First-principles data

Nb2TiC3 (space group P-3m1)
functional: r²SCAN
remark: doubtful: it includes the strain energy of another functional's geometry
enthalpy of formation: -0.83 eV/atom

Si8Ti5Zr3 (space group Pmm2)
functional: PET-OMAD-S (machine-learned potential)
enthalpy of formation: -0.61 eV/atom

InN2OTa (space group C2/m)
functional: PBEsol
enthalpy of formation: -1.00 eV/atom

S3TeV2 (space group P3m1)
functional: LDA
remark: doubtful: it includes the strain energy of another functional's geometry
enthalpy of formation: -0.83 eV/atom

NiCoB2 (space group P21/m)
functional: MACE-MPA-0 (machine-learned potential)
enthalpy of formation: -0.30 eV/atom

NbP2Ta (space group Imm2)
functional: LDA
enthalpy of formation: -1.08 eV/atom

CoFeGe2 (space group P21)
functional: SevenNet-l3i5 (machine-learned potential)
enthalpy of formation: -0.18 eV/atom

AgGeLiS3 (space group P21)
functional: PBE+D3(BJ)
enthalpy of formation: -0.65 eV/atom

SbNbP2I2 (space group P-6m2)
functional: LDA
enthalpy of formation: -0.05 eV/atom

LaAlS3 (space group I-4m2)
functional: PBEsol
enthalpy of formation: -1.48 eV/atom

Fe6NiPt (space group P-6m2)
functional: PBEsol
enthalpy of formation: 0.05 eV/atom

Hf2WSiO8 (space group I-4m2)
functional: PBE
enthalpy of formation: -2.74 eV/atom

HfCrCN (space group P3m1)
functional: PW91
remark: doubtful: it includes the strain energy of another functional's geometry
enthalpy of formation: -0.40 eV/atom

In3AlBi4 (space group P3m1)
functional: MACE-MPA-0+D3(BJ) (machine-learned potential)
enthalpy of formation: 0.12 eV/atom

S3W (space group Pm-3m)
functional: PET-OMat-S (machine-learned potential)
remark: doubtful: it includes the strain energy of another functional's geometry
enthalpy of formation: 0.00 eV/atom

AsGa7P6 (space group R3m)
functional: PET-OMAD-S (machine-learned potential)
enthalpy of formation: -0.39 eV/atom

Ba2PbHf3O9 (space group P4/mmm)
functional: PBEsol
remark: doubtful
enthalpy of formation: -3.13 eV/atom

C3HfNZr3 (space group R3m)
functional: PBEsol
enthalpy of formation: -1.25 eV/atom

Cl3GaI3Sb (space group P3)
functional: r²SCAN+D3(BJ)
remark: doubtful: it includes the strain energy of another functional's geometry
enthalpy of formation: -0.92 eV/atom

Sn4GeSi7 (space group Pm)
functional: PET-OMAD-S (machine-learned potential)
enthalpy of formation: 0.10 eV/atom

PbSiPAs (space group R3m)
functional: LDA
enthalpy of formation: 0.06 eV/atom

Hf2ZrNb2N5 (space group R3m)
functional: PBEsol
enthalpy of formation: -1.69 eV/atom

FeMn4Ni5 (space group P4/mmm)
functional: r²SCAN
remark: doubtful: it includes the strain energy of another functional's geometry
enthalpy of formation: -0.22 eV/atom

La3N3O4Ta2 (space group I-4m2)
functional: PW91
remark: doubtful: it includes the strain energy of another functional's geometry
enthalpy of formation: -2.38 eV/atom